compound & case & functional & remark & formation energy (charge 0) [eV] \\
\hline
interstitial N2 molecule in a-InGaO with In:Ga = 1:5 & averaged over sites adjacent to voids, E_F at the CBM, relative to N2 gas & HISS & a learned potential made the glass; not checked against measurements; without dispersion & 1.24 \\